niobium diselenide (NbSe$_2$) (P6$_3$/mmc), two-dimensional crystal, 2-layer-thick film / LDA (remark: doubtful) / workfunction: 5.8 eV
titanium monosulfide (TiS), film, in (11$\bar{2}$0) orientation,, around 8 Å in thickness / LDA / workfunction: 4.0 eV
LaNiZnSi (Cmmm), (100) slab, 4.2 Å thick film / r2SCAN / workfunction: 3.8 eV
TiMoN$_2$ (P$\bar{3}$m1), (10$\bar{1}$0) slab, 4.9 Å thick film / LDA / workfunction: 4.6 eV
CaZnBiF (P4/nmm), (100) slab, 6.3 Å thick film / LDA (remark: doubtful) / workfunction: 3.0 eV
Hf$_2$VS$_4$Se$_2$ (Cm), two-dimensional crystal, thickness 1 layer / PBE+D3(BJ) (remark: doubtful) / workfunction: 5.7 eV
L10 PtMn, (101) slab, 8.9 Å thick film / r2SCAN (remark: not the ground state) / workfunction: 4.6 eV
bcc tantalum, (110) slab, 7.0 Å thick film / PBEsol / workfunction: 4.9 eV; vs measured: work function = 4.8 eV (bcc, single crystal, (110) face, thermionic emission)
MgSc2Ga2 (P4/mbm), (100) surface, 3.6 Å film / PBEsol / workfunction: 3.5 eV
NiFe (P$\bar{6}$m2), (11$\bar{2}$0) slab, 8.6 Å thick film / r²SCAN+rVV10 / workfunction: 4.3 eV
copper chromium disulfide (CuCrS$_2$) (R3m), (11$\bar{2}$0) slab, 5.2 Å thick film / r2SCAN / workfunction: 5.3 eV
NbTiO$_4$ (Cmmm), (100) slab, 10.0 Å thick film / PBEsol / workfunction: 4.8 eV